DFT results

[HSE06] Sr₅Au₂Ga [Fmmm, orthorhombic], neutral Sr monovacancy (V_Sr) (9-fold site), 32-atom cell, from the pure elements (remark: doubtful: it includes the strain energy of another functional's geometry): formation energy E_f = 1.3 eV
[SevenNet-l3i5 (machine-learned potential)] Al7PAs6 [R3m], neutral As vacancy (site 4 of 6), 42-atom cell, from the pure elements: formation energy E_f = 3.6 eV
[PBEsol] Ca₃Ni₂Zn₂Sb₄ [P3̄m1, trigonal], neutral Zn-on-Ca antisite defect (Zn_Ca) (9-fold site), 33-atom cell, from the pure elements: formation energy E_f = 2.4 eV
[SevenNet-l3i5 (machine-learned potential)] PtPd₃ [I4/mmm, tetragonal], neutral H interstitial (Hᵢ), 32-atom cell, Pd-rich: formation energy E_f = 0.3 eV
[rev-vdW-DF2] Nb₂Mo₂S₇Se [Pm, monoclinic], neutral S monovacancy (V_S) (site 1 of 7), 24-atom cell, from the pure elements (remark: doubtful: it includes the strain energy of another functional's geometry): formation energy E_f = 3.2 eV
[r²SCAN+D3(BJ)-ATM] HfGaAl₂ [I4/mmm, tetragonal], neutral Hf monovacancy (V_Hf), 36-atom cell, from the pure elements: formation energy E_f = 3.3 eV
[PBEsol] MgLa₂Y [C2/m, monoclinic], neutral La monovacancy (V_La) (13-fold site), 32-atom cell, from the pure elements: formation energy E_f = 1.8 eV
[HSE06] Ca₂Zn₂SiGe [P6̄m2, hexagonal], neutral Zn monovacancy (V_Zn) (next to 3 Si), 24-atom cell, from the pure elements (remark: doubtful: it includes the strain energy of another functional's geometry): formation energy E_f = 1.8 eV